DFT results

## Pd at the Σ11 (113)[1-10] symmetric tilt grain boundary in fcc Cu, one solute atom per 0.85 nm²
r²SCAN results
remark: not checked against measurements
energy change on moving the solute from a substitutional site in bulk Cu to its most stable site on either fracture surface: -0.12 eV